{"formula": "Si8Ge7S", "sg": "R3m", "case": "far pair", "xc": "DFT (PBEsol)", "lattice constant a [Å]": 7.901, "lattice constant c [Å]": 38.06, "shortest distance between the two S atoms [Å]": 4.657}